NaBr·2H2O (P21/c): calculated and measured properties

### Formation energy
| source | value | notes |
|---|---|---|
| measured | -953 kJ/mol for NaBr(H2O)2, or -1.23 eV/atom | formation enthalpy, monoclinic, 298 K |
| measured | -227.25 kcal/mol for NaBr(H2O)2, or -1.2318 eV/atom | formation enthalpy, 298 K |
| measured | -951.9 kJ/mol for NaBr(H2O)2, or -1.233 eV/atom | formation enthalpy |
| r2SCAN+rVV10 | -1.25 eV/atom | calculated |

### Density
| source | value | notes |
|---|---|---|
| measured | 2.176 g/cm³ | given as specific gravity |
| measured | 2.18 g/cm³ | monoclinic |
| measured | 2.166 g/cm³ | monoclinic, single crystal |
| r2SCAN+rVV10 | 2.29 g/cm³ | calculated |